DFT results

BaAg2GeSe3S (Cm) (-1.5% biaxial strain in the (010) plane) was studied in r²SCAN, where its theoretical smallest valence-to-conduction band gap at the same k-point equals 0.948 eV.
ordered In$_{0.375}$Ga$_{0.5}$Al$_{0.125}$P (Pm) was studied in B1WC, where its theoretical smallest valence-to-conduction band gap at the same k-point equals 1.701 eV and its 50th-percentile optical transition energy equals 5.168 eV.
SbOCl (antimonyl chloride) (P4/nmm) (in the GdOCl lattice) was studied in sX-LDA, where its theoretical smallest valence-to-conduction band gap at the same k-point equals 2.425 eV.
Within DFT-LDA, LiSn$_{2}$Cl$_{5}$ (P1) ((001)-plane biaxial strain: +1%) is found to have a theoretical smallest valence-to-conduction band gap at the same k-point of 2.523 eV.
Within HSE, TaMnCoAl (F$\bar{4}$3m) (under biaxial strain of +2.4% in the (110) plane, other dimensions fixed) is found to have a theoretical smallest valence-to-conduction band gap at the same k-point of 1.339 eV, a strain energy of 24.69 meV per atom and an average of the two in-plane principal stresses (tension taken as positive) of 12.23 GPa.
Ru$_{2}$Ge$_{3}$ (R$\bar{3}$c) (under biaxial strain of +1% in the (10$\bar{1}$0) plane, other dimensions fixed) was studied in HSE, where its theoretical smallest valence-to-conduction band gap at the same k-point equals 1.118 eV, its strain energy equals 3.923 meV per atom and its average of the two in-plane principal stresses (tension taken as positive) equals 3.761 GPa. As measured, unstrained Ru2Ge3 (tetragonal (high-temperature), P-4c2) has a band gap of 0.34 eV (high-temperature phase, from resistivity, resistivity vs temperature).
Mg$_{6}$SnO$_{8}$ (Fm$\bar{3}$m) was studied in GGA-PBEsol, where its theoretical smallest valence-to-conduction band gap at the same k-point equals 3.779 eV.
C11H8BrN3O (P-1) (at 1 GPa) was studied in MN15-L, where its theoretical smallest valence-to-conduction band gap at the same k-point equals 2.649 eV.
Within DD-r²SCANH, C$_{7}$H$_{5}$F$_{2}$NO (P2$_{1}$) (at 6 GPa) is found to have a theoretical smallest valence-to-conduction band gap at the same k-point of 5.922 eV.
ordered Cd$_{0.5}$Mg$_{0.5}$Se (Cmc2$_{1}$) was studied in HSE, where its theoretical smallest valence-to-conduction band gap at the same k-point equals 1.508 eV.
TlNO$_{2}$ (thallium(I) nitrite) (P3$_{1}$21) was studied in HSE, where its theoretical smallest valence-to-conduction band gap at the same k-point equals 3.253 eV.
Within DD-RSH-CAM, C$_{16}$H$_{4}$F$_{6}$P$_{2}$S$_{2}$ (P$\bar{1}$) is found to have a theoretical smallest valence-to-conduction band gap at the same k-point of 3.490 eV.
Within GW (G0W0 from r²SCAN), ordered GeSe$_{0.25}$Te$_{0.75}$ (Pmc2$_{1}$) ((001)-plane biaxial strain: +1.5%) is found to have a theoretical smallest valence-to-conduction band gap at the same k-point of 0.742 eV.
Sr$_{2}$ScAgO$_{6}$ (Fm$\bar{3}$m) was studied in GW (G0W0 from r²SCAN), where its theoretical smallest valence-to-conduction band gap at the same k-point equals 2.032 eV.
ordered BiSe$_{1.75}$S$_{0.25}$ (Cm) was studied in HSE06+D3(BJ), where its theoretical smallest valence-to-conduction band gap at the same k-point equals 1.363 eV.
Within HSEsol, In$_{2}$O$_{3}$ (indium(III) oxide) (Cmc2$_{1}$) ((001)-plane biaxial strain: +1.5%) is found to have a theoretical smallest valence-to-conduction band gap at the same k-point of 2.552 eV. Experiment gives unstrained In2O3 (cubic, Ia-3) a band gap of 2.8 eV.